{"compound": "Mo2TiHfC4", "space_group": "C2/m, monoclinic", "system": "-3% uniaxial deformation along [010], cell otherwise fixed", "method": "r2SCAN", "density of states within about 0.2 eV of the Fermi level [states/eV per atom]": 0.260, "energy relative to the unstrained cell [meV/atom]": 18.97, "uniaxial stress, positive in tension [GPa]": -19.60}
{"compound": "Ti2W", "space_group": "I4/mmm, tetragonal", "system": "-0.75% isotropic strain within the (001) plane", "method": "optB88-vdW", "density of states within about 0.2 eV of the Fermi level [states/eV per atom]": 1.660, "mean Fermi velocity [10⁵ m/s]": 2.830}
{"compound": "NiIr", "space_group": "P4/mmm, tetragonal", "system": "same cell size and shape as CoNi", "method": "LDA", "remark": "doubtful", "density of states within about 0.2 eV of the Fermi level [states/eV per atom]": 1.006, "mean Fermi velocity [10⁵ m/s]": 4.408}
{"compound": "CuSn", "space_group": "R-3m, rhombohedral", "system": "same cell size and shape as AlCu", "method": "PBEsol", "density of states within about 0.2 eV of the Fermi level [states/eV per atom]": 0.273}